We ran r2SCAN on a freestanding 1.14 nm thick membrane with (110) surface orientation, made of cubic copper [Fm3̄m] (9 layers of atoms, upper face decorated with ordered hydrogen adatoms at an areal density of 5.5 nm⁻²) and found that its density of states at the Fermi energy per conductor atom is 0.316 states/(eV atom). We ran RPBE on rescaled r2SCAN geometries on a freestanding 0.44 nm thick membrane with (100) surface orientation, made of cubic osmium monosilicide [Pm3̄m] (atomic layers: 3, termination: Si on both faces) and found that its density of states at the Fermi level is 0.474 states/(eV atom). We ran LDA on PBEsol geometries on randomly distributed substitutional Ta on Mo sites in cubic molybdenum [Im3̄m] (6.0 for every 100 atomic sites of the perfect crystal) and found that its density of states at the Fermi level is 0.52 states/(eV atom). When randomly distributed substitutional Ar on Ir sites in cubic iridium [Fm3̄m] (5.8 for every 100 atomic sites of the perfect crystal) is calculated with PBEsol, the density of states at the Fermi level is 0.97 states/(eV atom). When a freestanding 0.72 nm thick membrane with (0001) surface orientation, made of hexagonal tantalum nitride [P6̄m2] (ordered array of 6.7 fluorine adatoms per nm² on the upper face of 5 atomic layers ending in tantalum on both sides) is calculated with r2SCAN (remark: magnetic here, unlike the bulk, perhaps spuriously; functionals differ widely on its moments; not relaxed again in its lowest spin state; another spin state competes), the density of states at the Fermi energy per conductor atom is 0.306 states/(eV atom). When randomly placed Mo atoms on Ti sites in TiN [Fm-3m] (2.9 per 100 lattice sites, or 6% of the Ti sites) is calculated with LDA on PBEsol geometries, the density of states at the Fermi level is 0.40 states/(eV atom). When randomly distributed substitutional Ge on Rh sites in cubic rhodium [Fm3̄m] (12.0 for every 100 atomic sites of the perfect crystal) is calculated with LDA on PBEsol geometries, the density of states at the Fermi level is 1.2 states/(eV atom). When a freestanding 2.29 nm thick membrane with (110) surface orientation, made of cubic platinum dialuminide [Fm3̄m] (11-layer slab) is calculated with RPBE on rescaled r2SCAN geometries, the density of states at the Fermi level is 0.416 states/(eV atom). When an isolated [101̄0] nanowire with a diameter of 0.58 nm, made of hexagonal tantalum disilicide [P6₂22] (modeled as a periodic Ta₅Si₁₀ cell of 15 atoms) is calculated with RPBE on rescaled r2SCAN geometries (remark: partly reconstructed from the ideal cut), the density of states at the Fermi level is 0.361 states/(eV atom). When a freestanding 1.48 nm thick membrane with (112̄0) surface orientation, made of trigonal Pd₂Al₃ [P3̄m1] (7-layer slab) is calculated with PBEsol + non-self-consistent spin-orbit coupling on rescaled r2SCAN geometries, the density of states at the Fermi level is 0.360 states/(eV atom). We ran PBEsol on rescaled r2SCAN geometries on a free-standing 0.7 nm thick (110) film of Nb [Im-3m] (3 atomic layers, with 6.4 H atoms/nm² adsorbed in an ordered layer on the top face) and found that its density of states at the Fermi energy per conductor atom is 1.19 states/(eV atom). We ran RPBE on rescaled r2SCAN geometries on an isolated [100] nanowire with a diameter of 0.44 nm, made of cubic hafnium nitride [Fm3̄m] (modeled as a periodic Hf₃N₃ cell of 6 atoms) (remark: run without spin, though it may be magnetic) and found that its density of states at the Fermi level is 0.773 states/(eV atom).